Computed values

LAK + Landauer transport gives nitrogen at a Σ19 [1$\bar{1}$0](116) symmetrical tilt grain boundary in body-centered cubic molybdenum (interstitial segregant, 1.63 atoms/nm² of boundary) (remark: the same calculation in r2SCAN missed its lab check on pure metals' clean boundaries; may not be converged) a change in specific resistance relative to the clean grain boundary of -0.103 fΩ m², a specific resistance (resistance × area) of 0.794 fΩ m², a R̄ of 48.6 % and a specific Landauer conductance (per unit area) of 0.6120 ×10¹⁵ S/m².
r2SCAN + Landauer transport predicts that Ti solute at the Σ13(431)[$\bar{1}$11] symmetric tilt grain boundary of fcc Cu (substitutional at Cu site, 1.02 solute atoms/nm²) (remark: this method missed its lab check on pure metals' clean boundaries; may not be converged) has a change in specific resistance relative to the clean grain boundary of 0.132 fΩ m², a specific resistance (resistance × area) of 0.274 fΩ m², a R̄ of 24.1 % and a specific Landauer conductance (per unit area) of 0.8787 ×10¹⁵ S/m².
r2SCAN + Landauer transport gives interstitial O at the asymmetric 53° grain boundary (12 -10 -2 3)/(-4 -6 10 13) in hcp Ru (site ranked 153 of 161 from the most stable by a learned potential, 0.77 solute atoms per nm²) (remark: this method missed its lab check on pure metals' clean boundaries) a change in specific resistance relative to the clean grain boundary of 0.054 fΩ m², a specific resistance (resistance × area) of 0.841 fΩ m², an averaged electron reflection probability from the (12 -10 -2 3)-oriented grain of 53.7 %, an averaged electron reflection probability from the (-4 -6 10 13)-oriented grain of 60.6 % and a specific Landauer conductance (per unit area) of 0.6794 ×10¹⁵ S/m².
PBEsol + Landauer transport gives Cu substituting for Ni at the Σ3 (111)[1-10] symmetric tilt grain boundary in CsCl-type NiAl (3.52 solute atoms per nm²) (remark: the same calculation in r2SCAN missed its lab check on pure metals' clean boundaries; may not be converged) a change in specific resistance relative to the clean grain boundary of 0.036 fΩ m², a specific resistance (resistance × area) of 0.716 fΩ m², a R̄ of 43.7 % and a specific Landauer conductance (per unit area) of 0.6106 ×10¹⁵ S/m².
LAK + Landauer transport gives P substituting for Si at the Σ5 (310)[001] symmetric tilt grain boundary in fluorite CoSi2 (1.12 at/nm² of solute) (remark: the same calculation in r2SCAN missed its lab check on pure metals' clean boundaries; a lower structure may exist; may not be converged) a change in specific resistance relative to the clean grain boundary of 0.12 fΩ m², a specific resistance (resistance × area) of 2.59 fΩ m², a R̄ of 67.1 % and a specific Landauer conductance (per unit area) of 0.2590 ×10¹⁵ S/m².
r2SCAN + Landauer transport gives the CsCl-type RuAl Σ3 (112)[1$\bar{1}$0] symmetric tilt boundary with Ta replacing Ru (4.59 at/nm² of solute) (remark: this method missed its lab check on pure metals' clean boundaries; the solute changed the boundary's structure; may not be converged) a change in specific resistance relative to the clean grain boundary of 1.09 fΩ m², a specific resistance (resistance × area) of 1.75 fΩ m², a R̄ of 70.5 % and a specific Landauer conductance (per unit area) of 0.4029 ×10¹⁵ S/m².
r2SCAN + Landauer transport predicts that Cu solute at the fcc Rh Σ5 (001) twist boundary (substitutional at Rh site, 1.38 solute atoms/nm²) (remark: this method missed its lab check on pure metals' clean boundaries; may not be converged) has a change in specific resistance relative to the clean grain boundary of 0.022 fΩ m², a specific resistance (resistance × area) of 0.421 fΩ m², a R̄ of 50.0 % and a specific Landauer conductance (per unit area) of 1.190 ×10¹⁵ S/m².
PBEsol + Landauer transport gives the P-doped Σ9 (221)[1$\bar{1}$0] symmetric tilt grain boundary in fcc Ir (interstitial segregant, 2.25 atoms/nm² of boundary) (remark: the same calculation in r2SCAN missed its lab check on pure metals' clean boundaries; may not be converged) a change in specific resistance relative to the clean grain boundary of 0.060 fΩ m², a specific resistance (resistance × area) of 0.671 fΩ m², a R̄ of 57.0 % and a specific Landauer conductance (per unit area) of 0.8500 ×10¹⁵ S/m².